DFT results

With transition-state theory on HSE06-D3(BJ)//r²SCAN+rVV10, we obtain for the reaction O-H* + HBpin → O-B(pin)* + H2 (HBpin = pinacolborane) on amorphous Al2O3 with 7.2 OH/nm² (1.11 nm² periodic slab, gas held at 10 Pa) (remark: r2SCAN+rVV10 missed its lab check on sticking probabilities; a higher saddle may lie on the way; one patch of a glass that a learned potential made; other bonds change too; the slab has a lower form) a log10 of the reverse rate constant in s⁻¹ (250 °C) of -1.9 and a log10 of the reaction probability per collision (250 °C) of -0.8.

Calculations on perovskite-structured LaAlO3 ((001) film at +1% biaxial strain, space group Imma, pseudocubic axes a ≤ b, single domain at 0 K and fixed strain) with DFT (PBEsol) (remark: not checked against measurements) yield a permittivity between fields of ±1 MV/cm (normal to the film) of 25.4, a polarization induced by 1 MV/cm (normal to the film) of 2.16 μC/cm² and an energy density stored at 1 MV/cm (normal to the film) of 1.09 J/cm³.

Calculations on an isolated system of one neutral hydrogen atom and one neutral niobium atom (lowest electronic state found, relative to the separated-atom limit) with scalar-relativistic MP2 (remark: not checked against measurements) yield an interaction energy (0.6 Å apart) of 63.77 eV, an interaction energy (0.7 Å apart) of 37.42 eV, an interaction energy (0.8 Å apart) of 22.28 eV, an interaction energy (0.9 Å apart) of 13.16 eV, an interaction energy (1 Å apart) of 7.396 eV and an interaction energy (1.1 Å apart) of 3.657 eV.

Calculations on the aqueous cleavage of the Ge-O bond of GeF3-OGe(OH)3 (a cluster model of GeO2) by H3PO4 (3 further explicit waters, etchant at 1 mol/L, associative path) with r²SCAN-D4/SMD//B3LYP-D4 (remark: this method missed its lab check; the change with temperature is unreliable) yield a log10 of the Eyring rate per bond in s⁻¹ (80 °C, 1 mol/L of etchant) of 6.0 and a log10 of the Eyring rate per bond in s⁻¹ (160 °C, 1 mol/L of etchant) of 7.2.

With B2GP-PLYP-D3(BJ)//ωB97X-D3(BJ), we obtain for the gas-phase dissociative electron attachment e⁻ + CuCl(thf) → Cu(thf) + Cl⁻ (thf: tetrahydrofuran) (remark: not checked against measurements) a thermochemical threshold energy at 0 K of 1.37 eV.

Calculations on the etch step *InCl2 + Cl2(g) → *InCl2-Cl + Cl (on 1 As and 1 In) (Cl2 splitting its Cl-Cl bond; once the site has reacted with 2 Cl2) on clean (110) surface of In0.5Ga0.5As (surface area of 1.46 nm² per cell) with r²SCAN+rVV10 (remark: a surface atom is also pulled from its site; the alloy is an ordered stand-in; the reacting atom has left the lattice) yield a length of the new In-Cl bond in the product of 2.41 Å.

With r2SCAN meta-GGA, we obtain for a Zn atom (bonded to 4 O; 3.57 Å from the defect) at interstitial H (charge -1; as H on metal; nearest metals In at 1.8 Å, In at 2.0 Å, Ga at 3.0 Å, Ga at 3.0 Å and In at 3.1 Å) in amorphous InGaZnO4 (remark: not checked against measurements; a learned potential made the glass; usually not the lowest form at this charge; includes a lasting rearrangement of the glass; without the cell's charged background, about 0.2 eV higher per unit of positive charge; with the core hole its sign may differ) an initial-state Zn 1s binding-energy shift (relative to its element's mean in the defect-free film) of -0.41 eV and an initial-state Zn 1s binding-energy shift (relative to the same atom without the defect) of 0.00 eV.

Calculations on the gas-phase reaction BMe2(acac) → BMe2 + acac (acac: acetylacetonato) with a collision-limit estimate on CCSD(T)//PBE0-D3(BJ) (remark: not checked against measurements) yield a log10 of an upper bound on the high-pressure rate constant in s⁻¹ (200 °C) of -38.7, a log10 of an upper bound on the high-pressure rate constant in s⁻¹ (300 °C) of -28.2 and a log10 of an upper bound on the high-pressure rate constant in s⁻¹ (400 °C) of -20.8.

Calculations on substitutional Cl at the O site in a-InGaZnO with In:Ga:Zn = 1:1:2 (nearest neighbors of the original O atom: Zn (1.98 Å), In (2.11 Å), Zn (2.13 Å), In (2.21 Å)) with r2SCAN meta-GGA (remark: a learned potential made the glass; not checked against measurements; one site in one model; in a larger cell the conduction band may take its electrons) yield a transition level below conduction band (+1/-1) of -1.45 eV.

With RPBE + dilute-defect thermodynamics, we obtain for Al vacancy in NiAl (Pm-3m) (remark: the same calculation in r2SCAN missed its lab check on diffusion in compounds) an effective (Arrhenius) formation energy at 300 °C (stoichiometric crystal) of 1.54 eV, an effective (Arrhenius) formation energy at 300 °C (0.2 at.% excess Al) of 2.16 eV and an effective (Arrhenius) formation energy at 300 °C (0.2 at.% excess Ni) of 1.24 eV.

With ωB97X-D3(BJ), we obtain for gaseous Te(CF3)Cl⁺ (doublet, cation of: chloro(trifluoromethyl)tellurium) a Te-C distance of 2.227 Å, a Te-Cl distance of 2.227 Å and a C-Te-Cl angle of 95 degrees.

With scalar-relativistic PBE0, we obtain for an isolated pair of neutral Cu and Sn atoms (lowest electronic state found, classical scattering by the repulsive part of the potential, by centre-of-mass energy) (remark: not checked against measurements) a momentum-transfer cross section (at 100 eV) of 4.35 Å², a momentum-transfer cross section (at 300 eV) of 2.81 Å², a momentum-transfer cross section (at 1000 eV) of 1.52 Å² and a momentum-transfer cross section (at 3000 eV) of 0.810 Å².

Calculations on CH2NH2 on Cu(111) with RPBE//rev-vdW-DF2 (remark: the same calculation in rev-vdW-DF2 missed its lab check) yield a formation energy (against CH4(g), NH3(g) and H2(g)) of 2.18 eV.

Calculations on N2H4* dissociation to 2 NH2* on Mo(110) pre-covered with 3.6 Br atoms/nm² (in-plane cell area 1.12 nm²) with RPBE//rev-vdW-DF2 (remark: any barrier to entering the layer is left out) yield an energy of the transition state relative to the gas-phase reactant of -0.51 eV.

With ωB97M-V//ωB97X-D3(BJ), we obtain for the gas-phase electron-impact dissociative ionization e + CuCl(PF3) → CuCl⁺ + PF3 + 2e (remark: not checked against measurements) a thermochemical threshold energy at 0 K of 11.50 eV.

Calculations on an O atom (bonded to H and C, and to Ti of the surface) of intact adsorbed iPrOH on bare C54-TiSi2(001) (coverage 0.64 per nm²) with r²SCAN on r²SCAN+rVV10 geometries (remark: the thin slab distorts; the surface is metastable, as it has a lower form) yield a Bader charge of O (ground state) of -1.30 e, a Bader charge of O (with the core hole, counting its charge) of -0.89 e and an adsorbate's gain of Bader electrons with the core hole (which overstates the charge transfer) of 0.46.

With HSE06 on r²SCAN geometries, we obtain for a Ga atom (neighbours O at 1.79, 1.82 and 1.86 Å; nearest metal Ga at 2.72 Å; 1.69 Å from the defect) at an O vacancy holding one H (charge 0; as H on metal; the missing O was bonded to 3 Ga; nearest metals Ga at 1.7 Å, Ga at 2.0 Å, Ga at 2.1 Å, Ga at 3.4 Å and Ga at 3.6 Å) in amorphous phase of In-Ga-Zn-O with 1:3:2 cation stoichiometry (remark: not checked against measurements; a learned potential made the glass; this method's Ga and In couplings were 30 to 70% too small in two measured radicals; the isotropic part lacks core polarization; this form is never the stable one in HSE06) an isotropic ⁶⁹Ga hyperfine coupling of 792 MHz, a principal ⁶⁹Ga hyperfine value (smallest in size) of 740 MHz, a principal ⁶⁹Ga hyperfine value (middle in size) of 743 MHz and a principal ⁶⁹Ga hyperfine value (largest in size) of 893 MHz.

Calculations on a shorted capacitor of polar (Pca21) HfO2 (111) between Si-ended NiSi2(111) electrodes (6 cation planes thick, fluorite-type NiSi2 strained to fit the film, abrupt single-domain model, polarization counted from cubic fluorite, at the interface that the polarization points toward) with r²SCAN+rVV10 (remark: not checked against measurements; the electrode is strained by up to 6.5%) yield an areal density of contacts from the film's Hf to the electrode's Ni of 6.7 per nm², a shortest length of contacts from the film's Hf to the electrode's Ni of 3.06 Å and a mean length of contacts from the film's Hf to the electrode's Ni of 3.27 Å.

Calculations on an O atom (bonded to 3 In and 1 Zn at 1.89 to 2.23 Å) in amorphous phase of In-Ga-Zn-O with 10:1:1 cation stoichiometry (defect-free, melt-quenched sample 2) with HSE06 on r²SCAN geometries (remark: such values missed their lab check; a learned potential made the glass) yield a quadrupole coupling C_Q of ¹⁷O of 1.13 MHz.

Calculations on CH3C(C)O on Ru(10-15) with rev-vdW-DF2 yield a shortest bond from adsorbate C to surface Ru of 2.00 Å, a shortest bond from adsorbate O to surface Ru of 2.12 Å, a longest C-C bond length within the adsorbate of 1.50 Å, a C-H bond length within the adsorbate of 1.10 Å and a C-O bond length within the adsorbate of 1.35 Å.

Calculations on the formation of [TeO(HO2)3(OH)2]⁻ and H2O from [TeO(HO2)2(OH)3]⁻ and H2O2 in aqueous media (ligand, in any protonation state: peroxide) with r²SCAN-D4/SMD//B3LYP-D4 with no outer waters (remark: not checked against measurements, and ωB97M-V/SMD's mean absolute error on binding constants is 8.1 log units) yield a log10 of the equilibrium constant at 25 °C of -1.2.

With r2SCAN meta-GGA, we obtain for the recoil ejection of SiF3 from the surface of initially clean Si(100)-p(2×2) (asymmetric dimers) with 6.8 HF/nm² added (SiF3 group with 1 Si–Si back-bond and its Si at 1.17 Å below the outermost atom, launched as a whole along the outward normal, 1.18 nm² surface cell, T = 0 K) a length of its Si-Si bond to the surface (before the kick) of 2.31 Å, a mean Si-F bond length within the group (before the kick) of 1.59 Å and a total Bader charge of the group (before the kick) of -0.37 e.

With RPBE on r²SCAN+rVV10 geometries, we obtain for one Rh atom on free-standing monolayer 1H-MoS2 with a 21.8° tilt boundary of pentagons and heptagons, with S-S bonds (remark: not checked against measurements; assumes that the spin changes freely; leaving the opening costs more) a barrier to pass through the sheet from its deepest site of 1.71 eV.

With RPBE on rescaled r²SCAN geometries, we obtain for an extra O atom in amorphous Ta2N (in one cell, at the most stable site, with nearby atoms Ta 2.07, Ta 2.13, Ta 2.27, Ta 2.30 Å away, without zero-point energy) (remark: not checked against measurements; the glass itself settled at a site, which makes this unsure; a most stable site has a host atom moved to another place, and a lower one may have been missed; a learned potential made the glass) a solution energy at the most stable site (per atom, from triplet O2 gas) of -3.67 eV.